Simulation summary

Compound	Space group	System	Method	Remark	Result
Nb$_{3}$W$_{2}$Mo$_{4}$(10-10) surface	P-3m1	7.8 Å film	GGA-PBEsol	-	electron work function 4.1 eV
NbSn2	I4/mmm	(001) surface, 13.9 Å film	r²SCAN	-	near-Fermi-level density of states (DOS, window half-width ≈ 0.2 eV) 0.496 states/eV per atom
La5Cu4Zn	P4/mmm	(110) surface, 7.6 Å film	r²SCAN+D4	-	near-Fermi-level density of states (DOS, window half-width ≈ 0.2 eV) 0.965 states/eV per atom
K$_{2}$CdGeSe$_{4}$	-	film, in (100) orientation,, about 8 Å thick (on the ordered crystal's own axes), with S for the outermost Se	GGA-PBEsol	-	nearest-neighbor distance averaged over all atoms 2.509 Å; thickness t measured between outermost atomic centres 6.021 Å; distance from a substituted site to the nearest host atom in the film 2.141 Å
SrMg$_{2}$AuGa	I4mm	-	LDA	-	calculated band-gap energy 0.0 eV
Mg$_{2}$Cd$_{4}$S$_{4}$TeSe	Cm	-	BEEF-vdW	doubtful: it includes the strain energy of another functional's geometry	formation energy per atom -0.8 eV per atom
Pt5S2Se6Te2	Cm	-	r²SCAN+D3(BJ)-ATM+SOC	-	near-Fermi-level density of states (DOS, window half-width ≈ 0.4 eV) 0.238 states/eV per atom
Zr$_{3}$TaN$_{2}$	Cmcm	-	HSE	-	calculated band-gap energy 0.0 eV
NbS$_{2}$H	-	Se$_{S}$ defect in a sheet, 1 in 18	HSE	doubtful	ionization energy 7.2 eV
Y$_{2}$CoMnO$_{6}$(010) surface	P2$_{1}$/c	8.3 Å film	HSE	-	electron work function 5.4 eV
Y$_{2}$CI$_{2}$	R-3m	2D sheet, 1 layer	PET-OMAD-S+D3(BJ) (machine-learned potential)	-	formation energy per atom -1.2 eV per atom
PtPd$_{3}$P	C2/m	-	r²SCAN	-	length of lattice vector a 7.825 Å; unit cell dimension b 7.842 Å; lattice parameter c 5.298 Å; mass density 11.99 g/cm3; nearest-neighbor distance averaged over all atoms 2.387 Å; β angle of the conventional unit cell 111.7 °